First-principles data

Compound; Symmetry; Case; Theory; Remark; Result
ZrNbMo4; P-3m1; on the lattice of WNbMo4; OFR2; -; DOS near E_F (about ±0.2 eV) 0.622 states/eV per atom
HfNb5; Cmmm; at 7.5 GPa; PBEsol; -; DOS near E_F (about ±0.2 eV) 1.406 states/eV per atom
FeRuSi8; No. 65; -; LDA; -; DOS near E_F (about ±0.2 eV) 0.357 states/eV per atom
Cu2CrO2; P-3m1; -; r²SCAN+rVV10; not the ground state; "DOS near E_F (about ±0.2 eV) 0.304 states/eV per atom; electron spin polarization in an energy window around E_F 71.36 %; largest local spin magnetic moment μ_spin 2.445 Bohr magnetons"